Computed values

gaseous AlMeI2⁺, doublet, cation of: diiodo(methyl)aluminium | ωB97X-D3(BJ) | interatomic distance d(Al-C) 1.907 Å | centre-to-ligand Al–I distance 2.484 Å | bond angle ∠(C–Al–I) 139 ° | I–Al–I angle 81 °
prereaction complex for the ligand exchange SiCl(CH₃)₃(g) + AlCl₃(g) → SiCl₂(CH₃)₂(g) + Al(CH₃)Cl₂(g), singlet | ωB97X-D3(BJ) | r(Al–C) for the bond made in the reaction 3.75 Å | bond order (Mayer) of the Al–C bond formed on going from reactants to products 0.00
the reactant complex of the gas-phase ligand exchange Rh(CH2CHCH2)(CO)2 + AlH3 → RhH(CO)2 + AlH2(CH2CHCH2), singlet | ωB97X-D3(BJ) | r(Al–C) for the bond made in the reaction 3.22 Å | bond order (Mayer) of the Al–C bond formed on going from reactants to products 0.00
the gas-phase protolysis Al(CH3)3 + HCOOH → Al(HCOO)(CH3)2 + CH4 | ωB97X-D3(BJ) | first reactant's reacting Al–C bond length 1.96 Å | MBO of the reacting Al–C bond in reactant 1 1.05 | Hirshfeld charge q_Al in reactant 1 0.59 e | separation between the H and O atoms of the second reactant's reacting bond 0.97 Å | Mayer bond index for the H-O bond that reacts in the second reactant 0.95
an intermediate of the gas-phase ligand exchange Ru(EtCp)2 + AlH3 → RuH(EtCp) + AlH2(EtCp), singlet, with both the old and the new bonds | ωB97X-D3(BJ) | r(Al–C) for the bond made in the reaction 2.00 Å | bond order (Mayer) of the Al–C bond formed on going from reactants to products 1.08
the transition state of the gas-phase ligand exchange Ru(C2H5)Cp(CO)2 + AlH(CH3)2 → RuHCp(CO)2 + Al(C2H5)(CH3)2, singlet path | ωB97X-D3(BJ) | bond-forming Al···C distance 2.09 Å | BO_Mayer(Al–C) of the forming bond 0.71
post-reaction complex of the ligand exchange Rh(CH$_2$CHCH$_2$)$_3$ + AlH$_3$ → RhH(CH$_2$CHCH$_2$)$_2$ + AlH$_2$(CH$_2$CHCH$_2$) in the gas phase, S = 0 | ωB97X-D3(BJ) | r(Al–C) for the bond made in the reaction 1.97 Å | bond order (Mayer) of the Al–C bond formed on going from reactants to products 1.17
pre-reactive complex for the protonolysis reaction Al(CH$_3$)$_2$Cl + N$_2$H$_4$ → Al(NH$_2$NH)(CH$_3$)Cl + CH$_4$ in the gas phase, S = 0 | ωB97X-D3(BJ) | distance between the Al and C atoms whose bond is broken in the reaction 1.96 Å | Mayer bond order of the Al–C bond broken in the reaction 1.07 | distance between the H and N atoms whose bond is broken in the reaction 1.02 Å | Mayer bond order of the H–N bond broken in the reaction 0.94 | r(Al–N) for the bond made in the reaction 2.06 Å | bond order (Mayer) of the Al–N bond formed on going from reactants to products 0.55
activated complex through which AlH(CH$_3$)$_2$ and BCl$_3$ exchange ligands in the gas phase to form AlH(CH$_3$)Cl and BCl$_2$CH$_3$, along the singlet reaction coordinate | ωB97X-D3(BJ) | breaking aluminum–carbon bond distance 2.00 Å | Mayer bond order (MBO) of the Al–C bond being broken 0.89 | breaking boron–chlorine bond distance 1.82 Å | Mayer bond order (MBO) of the B–Cl bond being broken 1.03 | bond-forming Al···Cl distance 2.46 Å | BO_Mayer(Al–Cl) of the forming bond 0.37
product complex of the gas-phase reaction Al(CH3CH(CH3)O)(CH3)2 + Si(NH2)4 → Al(CH3CH(CH3)O)(CH3)(NH2) + Si(CH3)(NH2)3, singlet; second reactant: a molecular model of an amino group; surface modeled: silicon nitride | ωB97X-D3(BJ) | distance between the Al and C atoms whose bond is broken in the reaction 3.66 Å | Mayer bond order of the Al–C bond broken in the reaction 0.00 | distance between the Si and N atoms whose bond is broken in the reaction 4.59 Å | Mayer bond order of the Si–N bond broken in the reaction 0.00 | r(Al–N) for the bond made in the reaction 1.81 Å | bond order (Mayer) of the Al–N bond formed on going from reactants to products 1.17
intermediate in the gas-phase ligand-exchange reaction Al(C$_2$H$_5$)$_3$ + BH$_3$ → AlH(C$_2$H$_5$)$_2$ + BH$_2$CH$_2$CH$_3$, singlet state, old and new bonds both present | ωB97X-D3(BJ) | distance between the Al and C atoms whose bond is broken in the reaction 2.21 Å | Mayer bond order of the Al–C bond broken in the reaction 0.40 | distance between the B and H atoms whose bond is broken in the reaction 1.29 Å | Mayer bond order of the B–H bond broken in the reaction 0.54 | r(Al–H) for the bond made in the reaction 1.75 Å | bond order (Mayer) of the Al–H bond formed on going from reactants to products 0.42
the reactant complex of the gas-phase reaction Al(CH3CH(CH3)O)(CH3)2 + Si(OCH3)(OSiH3)3 → Al(CH3CH(CH3)O)(CH3O)(CH3) + Si(CH3)(OSiH3)3, singlet; second reactant: a molecular model of a methoxy group; surface modeled: silica | ωB97X-D3(BJ) | distance between the Al and C atoms whose bond is broken in the reaction 1.96 Å | Mayer bond order of the Al–C bond broken in the reaction 1.17 | distance between the Si and O atoms whose bond is broken in the reaction 1.68 Å | Mayer bond order of the Si–O bond broken in the reaction 0.97 | r(Al–O) for the bond made in the reaction 1.96 Å | bond order (Mayer) of the Al–O bond formed on going from reactants to products 0.44
gaseous AlEt3(NHMe2) | PBE0-D3(BJ) | Al-C bond length (central atom to ligand) 1.990 Å | Al-N bond length (central atom to ligand) 2.070 Å | intrinsic atomic orbital charge on the central Al 1.01 e | q(Al) of the central atom from Bader analysis 2.34 e
gaseous Al(C2H5)2I | PBE0-D3(BJ) | Al-C bond length (central atom to ligand) 1.954 Å | Al-I bond length (central atom to ligand) 2.497 Å | IAO charge on the central Al 0.92 e | Bader partial charge on the central aluminum atom 2.23 e
pre-reactive complex for the protonolysis reaction Al(C$_2$H$_5$)$_3$ + CH$_3$OH → Al(C$_2$H$_5$)$_2$(CH$_3$O) + C$_2$H$_6$ in the gas phase, S = 0 | ωB97X-D3(BJ) | distance between the Al and C atoms whose bond is broken in the reaction 1.99 Å | Mayer bond order of the Al–C bond broken in the reaction 0.98 | distance between the H and O atoms whose bond is broken in the reaction 0.97 Å | Mayer bond order of the H–O bond broken in the reaction 0.92 | r(Al–O) for the bond made in the reaction 2.01 Å | bond order (Mayer) of the Al–O bond formed on going from reactants to products 0.44
transition state of the gas-phase ligand exchange Rh(cod)Cp + AlH3 → RhH(cod) + AlH2Cp, singlet path, step 1 of 2; cod: 1,5-cyclooctadiene | ωB97X-D3(BJ) | r(Al–C) for the bond made in the reaction 2.28 Å | bond order (Mayer) of the Al–C bond formed on going from reactants to products 0.46
pre-reaction complex of the gas-phase silylation AlH(CH$_3$)$_2$ + SiH$_2$Cl$_2$ → AlH(SiHCl$_2$)(CH$_3$) + CH$_4$, S = 0 | ωB97X-D3(BJ) | distance between the Al and C atoms whose bond is broken in the reaction 1.95 Å | Mayer bond order of the Al–C bond broken in the reaction 1.08 | distance between the H and Si atoms whose bond is broken in the reaction 1.47 Å | Mayer bond order of the H–Si bond broken in the reaction 0.95 | r(Al–Si) for the bond made in the reaction 3.19 Å | bond order (Mayer) of the Al–Si bond formed on going from reactants to products 0.10
the gas-phase reaction Al(CH3CH(CH3)O)(CH3)2 + cyclo[NHSiH2NHSiH2] → Al(NHSiH2NHSiH2CH3)(CH3CH(CH3)O)(CH3), second reactant: a molecular model of a silazane ring of two Si; surface modeled: silicon nitride | ωB97X-D3(BJ) (remark: the new group bends back onto the metal, which a surface may not allow) | Al···C distance for the cleaved bond in the product 3.85 Å | Mayer bond order of the broken Al-C bond in the product 0.00 | product Al-N bond length (bond formed by the reaction) 1.85 Å | Mayer bond order between the newly bonded Al and N atoms in the product 0.90 | product Si-C bond length (bond formed by the reaction) 1.86 Å | Mayer bond order between the newly bonded Si and C atoms in the product 1.15
gaseous AlMe(NEtMe)⁺, singlet, cation of: (ethylmethylamido)(methyl)aluminium | ωB97X-D3(BJ) | centre-to-ligand Al–C distance 1.904 Å | interatomic distance d(Al-N) 1.727 Å | bond angle ∠(C–Al–N) 167 °
intermediate in the gas-phase ligand-exchange reaction In(CH$_3$)$_3$ + AlH(CH$_3$)$_2$ → InH(CH$_3$)$_2$ + Al(CH$_3$)$_3$, singlet state, old and new bonds both present | ωB97X-D3(BJ) | r(Al–C) for the bond made in the reaction 2.10 Å | bond order (Mayer) of the Al–C bond formed on going from reactants to products 0.72
transition state of the gas-phase ligand exchange MoH2Cp2 + AlH3 → MoH3Cp + AlH2Cp, triplet pathway | ωB97X-D3(BJ) | bond-forming Al···C distance 2.73 Å | BO_Mayer(Al–C) of the forming bond 0.26
an intermediate of the gas-phase ligand exchange Al(CH3)2Cl + Al(C2H5)3 → Al(C2H5)(CH3)Cl + Al(C2H5)2(CH3), singlet, with both the old and the new bonds | ωB97X-D3(BJ) | r(Al–C) for the longer of the bonds formed in the reaction 2.14 Å | Mayer bond order (MBO) of the longer Al–C bond made in the reaction 0.61
gaseous AlMe(AsH3)⁺, doublet, cation of: (arsine)(methyl)aluminium | ωB97X-D3(BJ) | interatomic distance d(Al-C) 1.938 Å | interatomic distance d(Al-As) 2.596 Å | bond angle ∠(As–Al–C) 108 °
reactant complex of the gas-phase ligand exchange AlH(CH3)2 + AlH3 → AlH2(CH3) + AlH2(CH3), S = 0 | ωB97X-D3(BJ) | distance between the Al and C atoms whose bond is broken in the reaction 1.95 Å | Mayer bond order of the Al–C bond broken in the reaction 1.10 | distance between the Al and H atoms whose bond is broken in the reaction 1.72 Å | Mayer bond order of the Al–H bond broken in the reaction 0.50 | r(Al–H) for the bond made in the reaction 1.76 Å | bond order (Mayer) of the Al–H bond formed on going from reactants to products 0.44